| Crystal | Symmetry | Theory | Energy of formation [eV/atom] |
|---|---|---|---|
| ZnC$_{2}$O$_{4}$·2H$_{2}$O | C2/c | r2SCAN+rVV10 | -1.2 |
| Er2CuGa | P4/mmm | r2SCAN meta-GGA | -0.5 |